Calculations on the (010) facet of monoclinic Cd3Te2Se [Cc] (terminated by Cd2TeSe over Cd2TeSe, from the bulk band edges) with HSE06 hybrid DFT yield an electron affinity of 4.4 eV.
With r²SCAN+U, we obtain for the (110) facet of tetragonal SrNi2V2O8 [I4_1cd] (terminated by half a plane of O over O (out of NiV2O4), NiV2O3 (out of NiV2O4), half a plane of O, O, Sr2Ni2O2, O and 2 O, from the bulk band edges) an electron affinity of 5.3 eV.
Calculations on the (010) surface of ScAl3N4 [Cm] (ending in ScAl3N4 over ScAl3N4, from the bulk band edges) with r2SCAN meta-GGA yield an electron affinity of 1.1 eV.
With HSE06 hybrid DFT, we obtain for the (210) facet of orthorhombic silver fluoroborate [Pnma] (terminated by F over F, F and AgBF, from the bulk band edges) an electron affinity of 3.8 eV.
With HSE06 hybrid DFT, we obtain for the (101) facet of tetragonal La10S19 [P4_2/n] (terminated by half a plane of S over LaS, from the bulk band edges) an electron affinity of 3.9 eV.
Calculations on the (110) facet of orthorhombic Rb2TeSe2 [Cmc2_1] (terminated by Rb over Se and Te, from the bulk band edges) with r²SCAN+rVV10 yield an electron affinity of 3.1 eV.
With HSE06 hybrid DFT, we obtain for the (101) surface of Hf2NiRuSb2 [I-42d] (ending in HfSb over Ru, HfSb and Ru, from the bulk band edges) an electron affinity of 3.7 eV.
Calculations on the (001) surface of GeTe2 [I-42d] (ending in half a plane of Ge over 2 Te, from the bulk band edges) with r²SCAN+rVV10 yield an electron affinity of 4.9 eV.